[r²SCAN] Zn2InPN4 (space group Pmn21): total (electronic + ionic) dielectric constant = 10.8
[r²SCAN and r²SCAN+rVV10] AgIn5Se8 (space group P-42m): total (electronic + ionic) dielectric constant = 11.2
[r²SCAN] zircon-type ScVO4 (space group I41/amd): total (electronic + ionic) dielectric constant = 17.6
[r²SCAN] Sr2GaAlS5 (space group Cmc2_1): total (electronic + ionic) dielectric constant = 14.1
[r²SCAN] Y2Ge2O7 (space group C2/m): total (electronic + ionic) dielectric constant = 14.6
[r²SCAN+U and HSE06] YCrO4 (space group I4122): total (electronic + ionic) dielectric constant = 13.6
[r²SCAN] BaMgZn2F8 (space group P-1): total (electronic + ionic) dielectric constant = 7.5
[r²SCAN] half-Heusler ZrNiSn (space group F-43m): total (electronic + ionic) dielectric constant = 24.7
[r²SCAN and r²SCAN+rVV10] WMo2Te4Se2 (space group P3m1): total (electronic + ionic) dielectric constant = 14.5
[r²SCAN and HSE06] La3AlVS7 (space group P6_3): total (electronic + ionic) dielectric constant = 15.3
[r²SCAN+U and HSE06] Ca2CoTaO6 (space group P2_1/m): total (electronic + ionic) dielectric constant = 53.3
[r²SCAN] PdAs2O6 (space group Pmna): total (electronic + ionic) dielectric constant = 5.8
[r²SCAN and r²SCAN+rVV10] NaNdSe2 (space group R-3m): total (electronic + ionic) dielectric constant = 14.2
[r²SCAN+U and HSE06] GeMoO4 (space group I4_1md): total (electronic + ionic) dielectric constant = 17.6
[r²SCAN] BaCaAl4O8 (space group Imm2): total (electronic + ionic) dielectric constant = 9.8
[r²SCAN] Ba(ClO4)2 (space group Fddd): total (electronic + ionic) dielectric constant = 7.8
[r²SCAN] Cs2SrP2O7 (space group C2/c): total (electronic + ionic) dielectric constant = 7.7
[r²SCAN and r²SCAN+rVV10] AgC6F5 (space group Cmcm): total (electronic + ionic) dielectric constant = 3.6
[r²SCAN and r²SCAN+rVV10] NaHoSe2 (space group R-3m): total (electronic + ionic) dielectric constant = 12.8
[r²SCAN+U] AlWO4 (space group C2/m): total (electronic + ionic) dielectric constant = 20.2
[PBEsol+U] FeN (space group F-43m): total (electronic + ionic) dielectric constant = 21.9
[r²SCAN and PBEsol+U] Zn3MnSe4 (space group I-42m): total (electronic + ionic) dielectric constant = 10.0
[r²SCAN+U and HSE06] NiGeTaO6 (space group P4_2nm): total (electronic + ionic) dielectric constant = 18.1
[r²SCAN] Y2ScN3 (space group P-3m1): total (electronic + ionic) dielectric constant = 69.3
[r²SCAN] K2NiF4-type Rb2MgF4 (space group I4/mmm): total (electronic + ionic) dielectric constant = 5.7
[r²SCAN] Rb2Al2Si3O10 (space group Fdd2): total (electronic + ionic) dielectric constant = 8.0
[PBEsol+U] Mg2NiO3 (space group Immm): total (electronic + ionic) dielectric constant = 10.8
[r²SCAN and HSE06] Tl2PbCu(NO2)6 (space group Fmmm): total (electronic + ionic) dielectric constant = 15.5
[r²SCAN+U and HSE06] YVF5 (space group C2/c): total (electronic + ionic) dielectric constant = 5.9
[r²SCAN] Na2PdF4 (space group P2_1/c): total (electronic + ionic) dielectric constant = 5.3
[r²SCAN and r²SCAN+rVV10] Cs2SiP2 (space group Ibam): total (electronic + ionic) dielectric constant = 9.1
[r²SCAN] LaSiP3 (space group P2_1/c): total (electronic + ionic) dielectric constant = 17.8